[PBEsol] monoclinic Ag4In2SbAsSe8 (space group No. 8): energy of mixing from Ag2InSbSe4 and Ag2InAsSe4 in the Aem2 structure = 1.288 meV/atom